{"formula": "GaHf (112̄0)", "sg": "P6̄m2", "case": "9.4 Å film", "xc": "PBEsol", "density of states within about 0.2 eV of the Fermi level [states/eV per atom]": 0.854}
{"formula": "NiAg2Al3", "sg": "P4/mmm", "case": "(110) surface, 6.3 Å film", "xc": "LDA", "density of states within about 0.2 eV of the Fermi level [states/eV per atom]": 0.365}
{"formula": "Co4Cu", "sg": "Immm", "xc": "PBE", "density of states within about 0.2 eV of the Fermi level [states/eV per atom]": 0.949, "spin polarisation near the Fermi level [%]": -67.06, "largest spin moment on one atom [μB]": 1.616}
{"formula": "CGe₂Si₃ (112̄0)", "sg": "P3m1", "case": "5.5 Å film", "xc": "PBEsol", "density of states within about 0.2 eV of the Fermi level [states/eV per atom]": 0.422}